Computed values

## Hf2TiN (010) (Immm), 6.1 Å film
GGA-PBEsol results
work function: 3.43 eV

## Na5HCl4 (I4/mmm)
SevenNet-l3i5 (machine-learned potential) results
remark: without LO-TO splitting
highest phonon wavenumber at q = 0 (without LO–TO splitting): 634 cm^-1

## Rb3HCl2, (11-20)-cut slab, about 9 Å thick ({110} on the underlying cubic axes), with Cs for the outermost Rb
GAM results
calculated E_g (direct): 2.673 eV

## MgCrPd6 (P4/mmm), neutral Vac_{Pd} (next to 4 Cr and 8 Pd), 32-atom cell, from the pure elements
r²SCAN results
formation energy: 1.43 eV

## SnPt2STe5 (Cm)
optB88-vdW results
electronic density of states near the Fermi level (within about 0.4 eV): 0.311 states/eV per atom

## Ru5Rh (C2/m), neutral Ru vacancy (site 5 of 5), 36-atom cell
r²SCAN results
electronic density of states near the Fermi level (within about 0.4 eV): 0.925 states/eV per atom

## TlIn5S6 (P2_1/m), Cd_{In} (site 4 of 5), 1 in 20
DD-RSH-CAM results
calculated largest E_g near the Fermi energy: 1.060 eV
calculated energy gap between occupied and unoccupied states: 0.678 eV
net μ_spin per cell: 1 μB
maximum spin magnetic moment on a single atom: 0.122 μB

## TiAl3 (I4/mmm), Hg_{Al} (site 1 of 5), 4.17% Hg
vdW-DF-cx results
electronic density of states near the Fermi level (within about 0.4 eV): 0.420 states/eV per atom